compound, space group, system, lab value, method, remark, result
monoclinic SnGeS2, No. 8, -, -, PW91, doubtful: the gap is so narrow that the bands may be inverted, hole effective mass m_h* harmonically averaged over directions 0.243 m_e
MoReS2Se2, -, "two-dimensional (2D) nanosheet, under an in-plane biaxial strain of -0.75%", -, DFT (PBEsol), -, mean NN distance 2.418 angstrom; z_max − z_min of the atomic positions 3.457 angstrom; d_min(Se–first shell) 2.501 angstrom; longest Se–neighbour distance in the first coordination sphere 2.566 angstrom
rhombohedral Ag2TaNbO6, No. 146, biaxially strained by +3% in the (0001) plane, -, hybrid DFT (HSE06), -, theoretical lowest direct band-gap energy E_dir 3.547 eV
hexagonal Au2Ge, No. 194, -, -, DFT (PBEsol), -, E_f 0.1 eV/atom
rhombohedral MgZn4S3Se2, No. 160, -, -, DFT (PBEsol), -, unit cell dimension a 3.904 angstrom; c-axis lattice parameter 48.07 angstrom; density 4.239 g/cc; mean NN distance 2.355 angstrom
La3CrO6, Cmc21, -, -, PBE+U, -, average volume per atom 16 Å³ per atom
rock-salt HfC, Fm-3m, -, -, SCAN, -, N(E) within ~0.2 eV of E_F 0.124 states/eV per atom
orthorhombic AlB5As6, No. 38, -, -, GFN1-xTB (tight binding), -, average volume per atom 17 Å³ per atom
HfNBr, -, "sheet, +1% biaxial strain in its plane", -, PET-OMat-S+D3(BJ) (machine-learned potential), -, wavenumber of the lowest-lying optical phonon at the Brillouin zone centre (negative if imaginary) 47.51 cm⁻¹
MnFeCo, I4mm, -1% uniaxial strain along [110], -, DFT (PBEsol), doubtful, magnetic moment 0.3 μB/atom
TaNbSe3, P21/m, at 2 GPa, -, DFT (PBE), -, unit cell dimension a 6.574 angstrom; unit cell dimension b 3.405 angstrom; c-axis lattice parameter 9.181 angstrom; density 8.497 g/cc; mean NN distance 2.576 angstrom; d_min(Se–first shell) 2.527 angstrom
D022 NbAl3, -, "[110], [001] shear strain component = +1.5%", -, DFT (PBEsol), -, mean NN distance 2.701 angstrom; d_min(Al–first shell) 2.699 angstrom; longest Al–neighbour distance in the first coordination sphere 2.888 angstrom
trigonal InAl5N3P3, No. 156, -, -, PET-OMAD-S (machine-learned potential), -, bulk modulus K 108 GPa
hexagonal MnBi, No. 194, -, "saturation moment per atom 1.92 μB (NiAs type, low-temperature phase)", DFT-LDA, -, magnetic moment 1.5 μB/atom
orthorhombic CdZn2S2Te, No. 44, -, -, PBEsol+D3, -, m_e* 0.09 m_e
tetragonal Zr4CSb4, No. 139, -, -, PET-OMAD-S (machine-learned potential), -, average volume per atom 30 Å³ per atom